- gallium phosphide (GaP) (F-43m, No. 216), antiphase domain boundary on (110), with in-plane displacement from the ideal configuration, p-type, carrier density 2×10²⁰ cm⁻³: LDA on r²SCAN geometries (remark: not checked against measurements) fault energy 472 mJ/m²
- titanium nitride (TiN) (Fm-3m, No. 225), cation-plane coherent twin interface on (111): RPBE on r²SCAN geometries (remark: not checked against measurements) fault energy 388 mJ/m²
- gallium arsenide (GaAs) (F-43m, No. 216), CTB on (111), rotation twin, with 10×10²⁰ mobile holes per cubic centimetre: PBEsol on r²SCAN geometries (remark: not checked against measurements) fault energy 22.1 mJ/m²
- silicon (Si) (Fd-3m, No. 227), CTB on (111), n = 2×10²⁰ cm⁻³: PBEsol on r²SCAN geometries (remark: not checked against measurements) fault energy 9.6 mJ/m²
- InAs (P63mc), I3 (T2) stacking fault on (0001): r2SCAN meta-GGA (remark: not checked against measurements) fault energy -30.2 mJ/m², fault energy before relaxation -29.4 mJ/m²
- niobium (Nb) (Im-3m, No. 229), CTB on (112), after shear displacement parallel to the boundary plane, starting from the ideal structure: r2SCAN meta-GGA (remark: not checked against measurements) fault energy 239 mJ/m²
- lead selenide (PbSe) (Fm-3m, No. 225), (111) CTB centred on an anion layer: LDA on r²SCAN geometries (remark: not checked against measurements) fault energy 120 mJ/m²
- aluminum antimonide (AlSb) (F-43m, No. 216), CTB on (111), ortho-twin, ε_⊥ = −3%, work term at constant σ_⊥ included: LDA on r²SCAN geometries (remark: not checked against measurements) fault energy 14.7 mJ/m²
- the intrinsic stacking fault on (111) in a random zinc-blende Zn0.833Be0.167Se alloy, without segregation: HSE06 on r²SCAN geometries (remark: the same calculation in r2SCAN missed its lab check) fault energy 15.9 mJ/m²
- zinc oxide (ZnO) (P6_3mc, No. 186), (11-20) inversion domain boundary with the IDB* structure: r2SCAN meta-GGA (remark: not checked against measurements) fault energy 193 mJ/m²
- the I2 stacking fault on (0001) in a random hcp Ru0.833Ir0.167 alloy, without segregation: r2SCAN meta-GGA (remark: this method missed its lab check) fault energy 576 mJ/m²
- CdTe (F-43m), antiphase boundary on (110), after sliding sideways from the ideal structure, with 2×10²⁰ free electrons per cm³: HSE06 on r²SCAN geometries (remark: not checked against measurements; the cell has little or no gap) fault energy 979 mJ/m²
- BN (P63mc), inversion domain boundary of the type IDB* on (10-10): LDA on r²SCAN geometries (remark: not checked against measurements) fault energy 877 mJ/m²
- C (Fd-3m), coherent twin boundary on (111), under 2% tensile biaxial strain in the plane: HSE06 on r²SCAN geometries (remark: not checked against measurements) fault energy 193 mJ/m²
- boron arsenide (BAs) (F-43m, No. 216), ISF lying in the (111) plane, n = 2×10²⁰ cm⁻³: PBEsol on r²SCAN geometries (remark: not checked against measurements) fault energy 34.7 mJ/m²
- boron phosphide (BP) (F-43m, No. 216), three-layer (111) twin lamella, for the two interfaces together: LDA on r²SCAN geometries (remark: not checked against measurements) fault energy 0.5 mJ/m²